DFT results

ordered Mg0.8Cd0.2Se [P3m1] by DFT-r2SCAN => max. principal κL (300 K, BTE, r2SCAN) 10.94 W/m·K, r2SCAN gain in phonon thermal conductivity at room temperature with all elements monoisotopic 6.74 %
GaSiO3 [P-31m] by DFT-r2SCAN => max. principal κL (300 K, BTE, r2SCAN) 49.70 W/m·K, r2SCAN gain in phonon thermal conductivity at room temperature with all elements monoisotopic 1.33 %
SmKS2 [R-3m] by DFT-r2SCAN => max. principal κL (300 K, BTE, r2SCAN) 4.96 W/m·K
SnHgRb2Se4 [I-42m] by r²SCAN+rVV10 => max. principal κL (300 K, BTE, r2SCAN) 1.13 W/m·K